DFT results

a-HfO2/a-SiO2 MIM structure (TiN(001) electrodes, added O dose of 1.7 × 10¹⁴ atoms/cm²), O atom (bonded to 2 Hf at 1.97 Å with an angle of 157°; 3.2 Å from the defect's centre; 4.5 Å into the amorphous HfO2 from the electrode's outer plane) at Al on Hf's site (2.4 Å into the amorphous HfO2 from the electrode's outer plane) in a stack / LAK ΔSCF on r2SCAN geometries (remark: atoms' shifts narrowly missed their lab check; one small model of the interface; includes a wider rearrangement of the stack; the shift's zero is unsure by a few tenths of an eV) / O 1s CLS vs. the mean BE 3–5.5 Å from the metal in defect-free a-HfO2: -1.12 eV
amorphous InGaZnO4 (cooled at 270 K/ps), Ga atom (bonded to 4 O at 1.82 to 1.90 Å), defect-free, quenched sample 8 / DFT-r2SCAN (remark: such values missed their lab check; a learned potential made the glass) / nuclear quadrupole coupling constant C_Q of ⁷¹Ga: -17.5 MHz / ηQ: 0.45
4H-SiC (P6_3mc), W-on-C substitution (W(C)), 4H polytype, hexagonal (h) C site, neutral, W relaxed off the site, like an interstitial beside a vacancy, 1e20 defects/cm³, averaged over directions / r2SCAN + T-matrix and Boltzmann transport (remark: this method missed its lab check) / loss of lattice thermal conductivity (LTC) at 300 K: 76 % / additional thermal resistivity at 300 K: 7.6 m K/kW
bare amorphous Al2O3, surface O atom (bonded to 2 Al, and to Si of the adsorbate; 0.3 Å below the adsorbate-free surface's top heavy atom; one of 2 alike) beside reacted SiCl4 (split into Cl2Si (on O) and 2 × Cl (on Al)), coverage 0.90 per nm² / HSE06 ΔSCF on r2SCAN+rVV10 geometries (remark: its lab check passed, but had no case like this; one small patch, and a learned potential made the glass; other products may be lower) / O 1s BE (vs. E_vac of the adsorbate-free surface, one-point calibration to experiment): 538.56 eV / oxygen 1s core-electron binding energy shift (ΔCEBE) from the same level in the substrate: 1.73 eV
[Fe(H2O)6]²⁺(aq) + NH3(aq) ⇌ [Fe(NH3)(H2O)5]²⁺(aq) + H2O / r2SCAN-D4/SMD//B3LYP-D4 with 12 explicit outer waters (remark: the same calculation in ωB97M-V/SMD missed its lab check; the method's mean absolute error on like measurements is 1.9 log units) / decadic logarithm of the complexation constant at 25 °C: 3.6
clean bixbyite Y2O3(111), reaction Y* + 3 HCl(g) + TMEDA(g) → Y vacancy holding 3 H + YCl3(TMEDA)(g) (TMEDA = tetramethylethylenediamine) at a top Y atom (originally bonded to 5 O), 1.94 nm² cell / HSE06-D3(BJ)//r2SCAN+rVV10 (remark: not checked against measurements) / total reaction energy per atom removed: -2.62 eV
C54 TiSi2(001) with one adsorbed S atom per cell, 157 Å² surface cell, with a the shortest axis and c the longest / LAK + Boltzmann transport (remark: the same calculation in r2SCAN missed its lab check on pure metals; the bare face reconstructs in this cell) / diffuse scattering fraction 1 - p (0 for specular scattering): 0.550 / dρ/d(1/t) per surface in the thick-film limit, averaged over transport directions: 9.00 μΩ cm nm / (ρ − ρ_bulk)·d per surface of a thick film, current parallel to [100]: 9.43 μΩ cm nm / (ρ − ρ_bulk)·d per surface of a thick film, current parallel to [010]: 8.56 μΩ cm nm / diffuse electron scattering cross section per defect: 44.3 Å² / resistivity-thickness product increment from surface defects, per unit areal density (1 nm⁻²), referenced to the clean surface: 7.25 μΩ cm nm
monoclinic HfO2 (P2_1/c), N-Al pair (N(O)–Al(Hf)), charge +3, spin 1/2, on the O site with 3 Hf at a mean 2.08 Å, about C1 symmetry, nucleus: O with 1 Al at 1.85 Å and 3 Hf at 2.19 to 2.26 Å, 2.61 Å from the atom with the most spin / DFT-HSE06 / principal component of A(¹⁷O) with the smallest absolute value: 0.00 MHz / ¹⁷O A-tensor eigenvalue of intermediate magnitude: -0.08 MHz / ¹⁷O principal hyperfine coupling constant (largest in magnitude): -6.74 MHz / core contribution to the ¹⁷O Fermi contact term: 1.51 MHz
25% Zr-substituted monoclinic HfO2, P21/c, with dopant layers occupying successive neighbouring cation planes perpendicular to c of the polar phase, stress-free, Hf24Zr8O64 cell / r2SCAN+rVV10 (remark: not checked against measurements) / VRH bulk modulus: 186 GPa / Hill-averaged shear modulus: 102 GPa
bare, distorted (100) surface of cubic TaN, O atom (bonded to Ta of the surface) of reacted N2O (split into N2 (on Ta) and O (on Ta)), coverage 0.65 per nm² / r2SCAN ΔSCF on r2SCAN+rVV10 geometries (remark: not checked against measurements; the thin slab distorts; the surface is metastable, as it has a lower form; the slab is probably too thin, so it may be 0.4 eV off; other products may be lower) / O 1s binding energy shift relative to O bonded to N in gas-phase N2O (work function of the adsorbate-free surface added): -8.49 eV / initial-state component of the O 1s binding energy shift with respect to O bound to N in gaseous N2O, vacuum-referenced by adding the adsorbate-free surface's work function: -3.85 eV / final-state contribution to the O 1s core-level shift relative to O bonded to N in gas-phase N2O, with the work function of the adsorbate-free surface added: -4.64 eV
oxygen vacancy in amorphous In–Ga–Zn–O (In:Ga:Zn = 1:2:1), 171-atom sample no. 6 / HISS (remark: a learned potential made the glass; not checked against measurements) / percolation threshold energy for long-range hopping above the most stable site, charge state +2: 1.61 eV
hexagonal La2O3 (P-3m1), N on O's site next to interstitial H, in its lowest form at each charge / DD-r2SCAN (remark: the pair may not be bound; not checked against measurements) / relaxation volume in charge state -2 with the Fermi level at the valence band maximum: 7.8 Å³ / relaxation volume of the defect with charge -2, electron chemical potential at the CBM: 6.8 Å³ / dΔE_f/dε for (001) in-plane biaxial strain (positive in tension), q = -2, εF = 0 at the VBM: -129 meV/% / strain coefficient of the formation energy for uniaxial stress along [100], tension positive, charge state q = -2, EF = VBM: -25 meV/%
amorphous SiO2 with 4.1 Si-CH3 per nm², etch step (*O)3Si(CH3) + HF(g) → (*O)2SiF(CH3) + *OH (HF breaking the Si-O back bond), at the Si that starts bonded to O at 1.62, O at 1.64, O at 1.67 and C at 1.85 Å, whose 1.62 Å bond breaks, 1.45 nm² cell / HSE06-D3(BJ)//r2SCAN+rVV10 with a CCSD(T) cluster correction (remark: not checked against measurements; may include the release of crowding strain; one patch of a glass that a learned potential made; one site of one small amorphous model) / reaction energy from separated reactants to product: -0.07 eV
hydrogen-terminated 4H-SiC(000-1) surface, neutral S atom on C's site, 0.98 nm² cell / r2SCAN+rVV10 (remark: includes a rearrangement of the surface) / change in the cell's outward dipole (with S in the third atomic layer, from the slab with S in the fifth atomic layer): 0.16 e Å
gas-phase reaction H2O + SiH(OSiH3)3 → H2 + Si(OH)(OSiH3)3, second reactant: a molecular model of a hydride; surface modeled: silica / transition-state theory with Eckart tunneling on ωB97M-V//ωB97X-D3(BJ) (remark: not checked against measurements) / log₁₀ of the rate coefficient in cm³ molecule⁻¹ s⁻¹ at 100 °C in the high-pressure limit: -32.5 / log₁₀ of the rate coefficient in cm³ molecule⁻¹ s⁻¹ at 200 °C in the high-pressure limit: -28.6 / log₁₀ of the rate coefficient in cm³ molecule⁻¹ s⁻¹ at 300 °C in the high-pressure limit: -26.0 / log₁₀ of the rate coefficient in cm³ molecule⁻¹ s⁻¹ at 400 °C in the high-pressure limit: -24.1
gas-phase reaction CH3C(CH3)2CH3 → CH3C(CH2)(CH3)CH3 + H / a collision-limit estimate on ωB97M-V//PBE0-D3(BJ) with Lindemann falloff (remark: not checked against measurements) / upper-limit log10 k (k in s⁻¹) at 300 °C with 100 Pa of N2 as bath gas: -20.6
Au (Fm-3m), Au vacancy at the top of the slip by 1/6[11-2] on (111) / PBEsol on r2SCAN geometries (remark: not checked against measurements) / segregation energy at the site closest to the fault plane (negative = bound): 0.103 eV / minimum segregation energy among sites near the fault, negative if attractive: 0.009 eV
clean anatase TiO2(001), etch step CH3F(g) → CH3 (on 1 O) + F (on 1 Ti) (CH3F breaking its C-F bond), 1.28 nm² cell / r2SCAN+rVV10 (remark: not checked against measurements; a higher saddle may lie on the way; the saddle covers only a later part of the step; the saddle covers only part of the step) / barrier height for the reverse reaction: 3.11 eV
the gas-phase ion-pair formation e⁻ + AsH2(SMe) → AsH(SMe)⁺ + H⁻ + e⁻ / CCSD(T)//ωB97X-D3(BJ) (remark: not checked against measurements) / thermochemical threshold at 0 K: 9.69 eV
amorphous HfO2 on amorphous Al2O3, Hf atom (bonded to 7 O at 1.97 to 2.50 Å; 3.4 Å from the defect's centre; 1.0 Å into the amorphous HfO2 from the interface) at interstitial H (charge +1; 1.9 Å into the amorphous Al2O3 from the interface) in a stack / r2SCAN ΔSCF on HSE06 geometries (remark: atoms' shifts narrowly missed their lab check; one small model of the interface; the frozen core made Hf's shifts 21% too large in test molecules) / Hf 4f core-level shift with respect to the mean binding energy in the interior of a-HfO2 without the defect: 0.63 eV
bare TiN(100) surface, (benzene)(1,3-cyclohexadiene)ruthenium adsorbed on a full inhibitor layer of acetylacetone (enol) (bound by Hacac → C5H7O2* + ½ H2; 3.4 per nm²), 1.78 nm² cell / r2SCAN+rVV10 (remark: its electronic state is in doubt) / shortest H···H distance between the molecule and an inhibitor: 2.14 angstrom / height of the precursor Ru atom above the topmost heavy atom of the undisturbed layer: 3.4 angstrom / sum of the Bader net atomic charges over the adsorbed molecule: 0.00 e
Mo(110), with half a layer of O in threefold hollows (2×1), C atom (in CH3; bonded to 3 H, and to 2 Mo of the surface) of reacted InMe3 (split into CH3In (on Mo) and 2 × CH3 (on Mo)), coverage 0.89 per nm² / r2SCAN+rVV10 (remark: other products may be lower) / C-H bond distance: 1.10 angstrom / minimum C–Mo bond distance to the substrate: 2.26 angstrom / largest C(adsorbate)–Mo(surface) bond distance: 2.48 angstrom / Δz above the uppermost heavy atom of the adsorbate-free surface: 0.9 angstrom
AlPtLu (Pnma), axes b < a < c / DFT-r2SCAN / a-axis length: 6.724 angstrom / b-axis lattice constant: 4.354 angstrom / c: 7.667 angstrom
clean Si0.75Ge0.25(001)-(2×1), reaction BH3(g) → BH2* + H* (dissociative adsorption) at the two atoms of one dimer (bare Si and bare Si), 2.41 nm² cell / RPBE//r2SCAN+rVV10 (remark: r2SCAN+rVV10 missed its lab check on barriers; one random arrangement of the alloy) / Ea from the adsorbed state: 0.09 eV / TS energy vs. separated reactants: -1.54 eV / reverse activation barrier Ea(rev): 0.03 eV
diffusion of the Al self-interstitial along the metastable form of the coincidence interface of IrAl(110) with O-terminated α-quartz SiO2(0001), matched at 10:6 surface cells, rotated by 0°, SiO2 strained by 1.4% and -0.6% / RPBE (remark: the same calculation in r2SCAN missed its lab check; an idealized interface; the clean interface may be only metastable) / E_seg relative to the same defect in bulk IrAl (negative = bound): -9.49 eV
V/o-Hf0.5Zr0.5O2/V stack in short circuit ((001)-oriented Pca2_1 film, (110)-oriented metal), 8 cation planes thick, ordered alloy, bcc V strained to fit the film, abrupt single-domain model, polarization counted from cubic fluorite, planes counted from the interface that the polarization points away from / r2SCAN+rVV10 (remark: not checked against measurements) / average cation charge from Bader analysis in cation layer 7: 2.65 e / average cation charge from Bader analysis in cation layer 8: 2.07 e
perovskite SrTiO3 with 4 Ca for Sr in 8 formula units, one quasi-random cell, (001) film clamped to the lattice of SrRuO3, space group Pm / r2SCAN+rVV10 (remark: not checked against measurements; for one orientation of the dopants) / mean in-plane stress (positive for tension): 1.9 GPa / applied in-plane strain ε∥ (biaxial, tensile > 0): 1.09 %
W (Im-3m), Pd substituting for W at the (112) coherent twin boundary / DFT-r2SCAN / Bader charge of Pd at the site nearest the fault plane: -0.77 e / nearest-neighbour distance of Pd at the site closest to the fault plane: 2.757 angstrom / palladium Bader net charge away from the fault (bulk-like site): -0.77 e / shortest interatomic distance to Pd at a site far from the fault: 2.776 angstrom / relaxation volume far from the fault: -0.6 Å³
gaseous AuCl(PF3)⁺, doublet, cation of: chloro(trifluorophosphine)gold / ωB97X-D3(BJ) / q_Hirshfeld(Au): 0.35 e / q_Hirshfeld(Cl): 0.26 e / net Hirshfeld charge of the PF3 fragment: 0.39 e / Hirshfeld spin density on Au: 0.12 / Hirshfeld spin density on Cl: 0.87 / Hirshfeld spin population on the trifluorophosphine ligand: 0.01
wurtzite ZnO (P6_3mc), vacancy-N pair (V(Zn)–N(O)), charge -2, spin 1/2, about Cs symmetry, nucleus: Zn with 1 N at 1.91 Å and 3 O at 1.96 to 2.03 Å, 1.91 Å from the atom with the most spin / r2SCAN on HSE06 geometries (remark: the isotropic part lacks core polarization) / isotropic part of the zinc-67 hyperfine coupling: -34.9 MHz / ⁶⁷Zn anisotropic hyperfine constant b (A∥ = a + 2b): 3.24 MHz
beta-Ga2O3 (C2/m), Ni on Ga's site, octahedral Ga site, charge -1, 2 unpaired electrons, no free-carrier scattering, 1e20 defects/cm³ / HSE06 (partly with r2SCAN force constants) + T-matrix and Boltzmann transport (remark: the same calculation in r2SCAN missed its lab check on dopants that give free carriers; leaves out scattering by the defect's spin or reorientation) / average inverse relaxation time for phonon-defect scattering at 1.5 THz (mass term only): 0.011 ns⁻¹ / average inverse relaxation time for phonon-defect scattering at 2 THz (mass term only): 0.040 ns⁻¹ / average inverse relaxation time for phonon-defect scattering at 3 THz (mass term only): 0.21 ns⁻¹ / average inverse relaxation time for phonon-defect scattering at 4 THz (mass term only): 1.9 ns⁻¹ / average inverse relaxation time for phonon-defect scattering at 6 THz (mass term only): 3.0 ns⁻¹
Co (P63/mmc), free-standing 0.98 nm diameter [2-1-10] nanowire, 18 atoms per repeat / RPBE on rescaled PBEsol geometries (remark: a lower magnetic state may have been missed) / N(EF): 1.05 states/(eV atom)